First-principles data

wurtzite AlN doped with 16.7% La on the cation sites, (0001) film at -1% biaxial strain, one quasi-random Al40La8N48 cell, uniform polarization reversal through the layered hexagonal structure by r2SCAN+rVV10 -> volume per cation at the transition state 23.66 Å3, lattice parameter ratio c/a of the transition-state structure 1.648, calculated bandgap energy (at the transition state) 2.04 eV
wurtzite Al0.67Sc0.33N with substitutional Mg on 12.5% of cations, charge-compensated by N vacancies on 4.17% of the N sublattice, stress-free, one quasi-random Al26Sc16Mg6N46 cell, uniform polarization reversal through the layered hexagonal structure by r2SCAN+rVV10 -> volume per cation at the transition state 22.87 Å3, lattice parameter ratio c/a of the transition-state structure 1.318, calculated bandgap energy (at the transition state) 0.83 eV